Within r2SCAN+rVV10, the etch step (*O)3Si(OSi(CH3)3) + H2O(g) → (*O)2Si(OH)(OSi(CH3)3) + *OH (H2O breaking the Si-O back bond) on trimethylsilylated amorphous SiO$_{2}$ (2.1 OSi(CH3)3 nm⁻², 2.1 OH nm⁻²) (at the silicon atom originally bound to oxygen at 1.59, 1.61, 1.65 and 1.65 Å, with the 1.65 Å bond being cleaved, 1.45 nm² slab model) (remark: one patch of a glass that a learned potential made; one site of one small amorphous model) is found to have an out-of-plane dipole change per cell with the reaction products still adsorbed (relative to the surface before reaction, positive outwards) of 0.03 e Å.